At the r2SCAN+rVV10 level, the (131) surface plane of ZrNiAl₂ (space group Cmcm) (without spin polarization) shows a surface energy of 2.23 J/m².
According to r²SCAN, the (100) surface plane of LaYNb₂O₂N₄ (space group Pmc2₁) has a surface energy of 1.48 J/m².
At the r²SCAN level, the (42-1) surface plane of ZrMo₂N₄ (space group Cc) (remark: may be polar) shows a surface energy of 2.52 J/m².
At the r2SCAN+U+rVV10 level, the (001) surface plane of Rb₆Mn₂ZrO₂F₁₀ (space group I4/mmm) shows a surface energy of 0.24 J/m².
At the r²SCAN level, the (101) surface plane of ZnGa₂SiN₄ (space group I-42m) shows a surface energy of 2.58 J/m².
At the r²SCAN level, the (211) surface plane of Na₃(CN₂)(N₃) (space group Pm-3m) (remark: perhaps lowered by a distortion) shows a surface energy of 1.48 J/m².
At the r²SCAN level, the (10-10) surface plane of Zn₂ScAlO₅ (space group P6₃/mmc) shows a surface energy of 1.19 J/m².
At the r²SCAN level, the (211) surface plane of ErFeC (space group P4₂/mmc) shows a surface energy of 2.00 J/m².
At the r²SCAN level, the (211) surface of RuPdAl2 (space group P4/mmm) shows a surface energy of 2.21 J/m².
At the r2SCAN+rVV10 level, the (01-15) surface plane of MgSn₃Ge₄Te₈ (space group R3m) shows a surface energy of 0.40 J/m².
According to r2SCAN+rVV10, the (01-12) surface plane of ordered PbAs₀.₂₅P₀.₇₅ (space group R-3) has a surface energy of 0.45 J/m².
At the r²SCAN level, the (301) surface plane of LaInSb₂ (space group Pnma) shows a surface energy of 0.61 J/m².
At the r²SCAN level, the (101) surface plane of Sr₃Mg₂CdZn₃Sb₆ (space group Pnma) (remark: perhaps lowered by a distortion) shows a surface energy of 0.51 J/m².
According to r²SCAN, the (10-11) surface plane of TmGeO (space group P-3m1) has a surface energy of 1.08 J/m².
According to r²SCAN, the (01-12) surface plane of LaFe₆Ni₂TlSb₂₄ (space group R-3) (without spin polarization) (remark: may be polar) has a surface energy of 0.94 J/m².
At the r2SCAN+rVV10 level, the (311) surface plane of Li₂Sc₂O (space group Fd-3m) shows a surface energy of 0.94 J/m².
According to GGA-PBEsol, the (112) surface of TiMnCo4Zn2 (space group P4/mmm) has a surface energy of 2.47 J/m².
At the r²SCAN level, the (101) surface of IrV2O6 (space group P42/mnm) shows a surface energy of 0.95 J/m².
According to r²SCAN, the (001) surface plane of BeB₇As₇Te (space group Pmm2) (remark: may be polar) has a surface energy of 0.80 J/m².
At the r²SCAN level, the (10-1) surface of MnPtO4 (space group P2/m) shows a surface energy of 1.11 J/m².
At the r²SCAN level, the (110) surface plane of B2 TaMo shows a surface energy of 2.90 J/m².
According to GGA-PBEsol, the (110) surface of Ti4ON4 (space group I4/m) has a surface energy of 1.68 J/m².
According to r²SCAN, the (10-17) surface plane of ordered ZnGa₁.₂₅Al₀.₇₅O₄ (space group R-3m) (remark: may be polar) has a surface energy of 1.65 J/m².
According to r²SCAN, the (111) surface plane of RuGa₂Al (space group P4₂/mnm) (remark: may be polar) has a surface energy of 1.43 J/m².